Calculated properties

* surface of dried amorphous SiO2, with exposed Si atoms under strain and 1.4 free OH per square nanometre, F atom (bonded to Si of the surface; one of 2 alike) of reacted ClF3 (split into ClFO (with O from the slab, with no bond to the surface) and 2 × F (on Si)), θ = 0.69 nm⁻²: HSE06 ΔSCF on r2SCAN+rVV10 geometries (remark: not checked against measurements; one small patch, and a learned potential made the glass; the surface is metastable, as it has a lower form; other products may be lower) F 1s core-level shift vs. the mean of the non-equivalent Cl-bonded F sites in gaseous ClF3 -0.68 eV
* HfO2:Sc,F (P21/c monoclinic) with 12.5% cation-site Sc and 6.25% anion-site F, fully relaxed, single Hf28Sc4O60F4 SQS: HSE06 on r2SCAN+rVV10 geometries (remark: not checked against measurements) energy relative to the polar o-phase (Pca2_1) -69.4 meV per formula unit
* gas-phase reaction EtCpH → EtCp + H, EtCpH: 1-ethylcyclopentadiene: RPBE//PBE0-D3(BJ) (remark: not checked against measurements) ΔH_rxn at 298 K 310.8 kJ mol⁻¹
* CsCu4S3 (space group P4/mmm), r2SCAN structure: PBEsol + Boltzmann transport with a constant mean free path (remark: the same calculation in r2SCAN missed its lab check; so anisotropic that a polycrystal's value can lie far from the mean) apparent carrier conc. n_Hall at 295 K (from magnitude of avg. RH) 0.978 ×10²² cm⁻³, Hall mobility μH at 295 K per nanometer of mean free path 2.13 cm²/(V s)
* Mo (space group Im-3m), cleavage along the (100) plane, bulk interplanar distance at the cut d = 1.58 Å: r2SCAN (remark: r2SCAN probably overstates the clean faces' magnetism) normal traction Tn at rigid opening δ = 0.15 Å 21.8 GPa, normal traction Tn at rigid opening δ = 0.3 Å 34.5 GPa, normal traction Tn at rigid opening δ = 0.45 Å 40.6 GPa, normal traction Tn at rigid opening δ = 0.6 Å 43.1 GPa, normal traction Tn at rigid opening δ = 0.68 Å 43.5 GPa, normal traction Tn at rigid opening δ = 0.8 Å 42.7 GPa
* 2H-MoS2 (P63/mmc) with V on 4.17% of the Mo sites (7.7×10²⁰ cm⁻³), bulk layered crystal, periodic array of neutral dopants, at the undoped r2SCAN+rVV10 lattice, no spin-orbit coupling: r2SCAN on r2SCAN+rVV10 geometries (remark: not checked against measurements) energy of the conduction valley at K relative to the band edge (undoped host) 0.064 eV, change on doping in the energy of the conduction valley at K relative to the band edge -0.022 eV
* gaseous SO2Br2, name: dibromodioxosulfur: ωB97M-V//ωB97X-D3(BJ) energy of the optimised cation relative to the vertically ionised molecule -0.46 eV, energy of the relaxed anion relative to the anion at the neutral geometry -1.43 eV
* InBi (space group P4/nmm), cell and coordinates from the r²SCAN meta-GGA: HSE06 (remark: without dispersion, so weakly bound layers or chains may lie too far apart) specific Sharvin conductance, (001) plane 0.171 ×10¹⁵ S/m², specific Sharvin conductance, (100) plane 0.213 ×10¹⁵ S/m², specific Sharvin conductance, (110) plane 0.230 ×10¹⁵ S/m², specific Sharvin conductance, (101) plane 0.205 ×10¹⁵ S/m², specific Sharvin conductance, (111) plane 0.226 ×10¹⁵ S/m²
* diamond cubic Si (space group Fd-3m), Ge on Si's site next to interstitial O, charge 0, C1 but nearly Cs symmetry: HSE06 at r2SCAN's lattice ⟨d(O–Si)⟩ (defect O, 2 neighbors, 64-site cell, 1 k-point) 1.613 angstrom
* gaseous RhF2(NH2), name: amidodifluororhodium: ωB97M-V//ωB97X-D3(BJ) (remark: a ground state's spin is unsure) ground-state spin multiplicity (2S + 1) 3
* C–C bond cleavage in C2* to give 2 C* on Rh(211): harmonic transition-state theory on rev-vdW-DF2 (remark: this method missed its lab check on barriers) log10 of the forward rate constant in s⁻¹ at 200 °C -1.9, log10 of the forward rate constant in s⁻¹ at 300 °C 0.8, log10 of the forward rate constant in s⁻¹ at 400 °C 2.6, common logarithm of the rate constant of the back reaction in s⁻¹ per site, at 300 °C and unit coverages -4.4
* fcc Cu Σ5(210)[001] symmetric tilt grain boundary with substitutional Pb, 1 Pb/(0.14 nm² GB), tension ⊥ GB, T = 0 K, fixed lateral cell, 30-site bicrystal, min. width 3.6 Å, GB–GB distance 12 Å, ε vs. clean bicrystal length, tension > 0: RPBE (remark: not fully relaxed) tensile stress at 21.75% strain 4.2 GPa, tensile stress at 22.5% strain 4.5 GPa, tensile stress at 24% strain 4.6 GPa
* ferroelectric LiTaO3 (space group R3c), Sn on Ta's site: DD-RSH-CAM (remark: this method missed its lab check) q_min (lowest stable charge state) -1 e
* InGaZnO4 (amorphous, low density, 5.53 g/cm³), In atom (neighbours O at 2.05, 2.09, 2.16 and 2.21 Å; nearest metal Ga at 3.13 Å; 2.09 Å from the defect) at an O vacancy (charge +1; the missing O was bonded to 1 In, 1 Ga and 1 Zn; nearest metals Ga at 1.9 Å, In at 2.1 Å, Zn at 2.7 Å, Zn at 2.8 Å and Zn at 3.4 Å): LAK on r2SCAN geometries (remark: not checked against measurements; a learned potential made the glass; it may ionize in a larger cell; the isotropic part lacks core polarization; this form is never the stable one in HSE06) a_iso(¹¹⁵In) 844 MHz, ¹¹⁵In hyperfine coupling tensor principal component (smallest in magnitude) 809 MHz, middle eigenvalue of the In-115 hyperfine matrix (ordered by magnitude) 812 MHz, largest-magnitude principal value of the ¹¹⁵In hyperfine tensor 910 MHz
* *SiBr2Cl2 → *SiBrCl2 + *Br on C54-TiSi2(111) (Si-terminated): harmonic transition-state theory on optB88-vdW//rev-vdW-DF2 (remark: the same calculation in rev-vdW-DF2 missed its lab check on barriers) log10 of the forward rate constant in s⁻¹ at 200 °C 8.0, log10 of the forward rate constant in s⁻¹ at 300 °C 8.8, log10 of the forward rate constant in s⁻¹ at 400 °C 9.4, common logarithm of the rate constant of the back reaction in s⁻¹ per site, at 300 °C and unit coverages 0.6, base-10 logarithm of the reactive sticking coefficient at 300 °C -3.7
* amorphous In-Ga oxide (In:Ga = 3:1), O atom (bonded to 1 In and 2 Ga; 2.74 Å from the defect) at an O vacancy holding two H (charge +2; as one H on metal and a hydroxyl; the missing O was bonded to 1 In and 2 Ga; nearest metals In at 1.8 Å, Ga at 1.8 Å, Ga at 2.7 Å, Ga at 2.9 Å and Ga at 3.5 Å): r2SCAN (remark: not checked against measurements; a learned potential made the glass; without the cell's charged background, about 0.2 eV higher per unit of positive charge; with the core hole its sign may differ) initial-state O 1s binding energy relative to the average for oxygen in the defect-free film 0.39 eV, change in the atom's initial-state O 1s binding energy on introducing the defect 0.27 eV